We ran PBEsol ΔSCF on r2SCAN+rVV10 geometries on a Sb atom (in C2H5OSb; bonded to O, and to 2 O of the surface) of the adsorbed product of the step O-H* + O-Sb(OEt)2* → (O)2Sb(OEt)* + EtOH (earlier: Sb(OEt)3 binds at O-H and loses OEt as EtOH) on a-SiO₂ with OH coverage of 4.1 nm⁻² (adsorbate coverage of 0.69 per nm²) (remark: not checked against measurements; one small patch, and a learned potential made the glass; the surface is metastable, as it has a lower form; the product may have lower forms; less sure, as electrons probably drifted into a level that the hole pulls down) and found that its core-level Sb 3d5/2 binding-energy shift (relative to Sb bonded to 3 O in gaseous Sb(OEt)3) is 0.47 eV.